Computed values

r2SCAN+D3 gives alpha-NiS (No. 194) (remark: D3 may have made this false) an elastic constant C33 of 188 GPa, an elastic constant C44 of 45.8 GPa and an elastic constant C66 of 58.4 GPa. In experiments on NaClO3 (P213), the C44 is 11.6 GPa (cubic, single crystal, 298 K). PBE0 gives cubic NaClO₃ an elastic constant C33 of 47.6 GPa, an elastic constant C44 of 12.3 GPa and an elastic constant C66 of 12.3 GPa.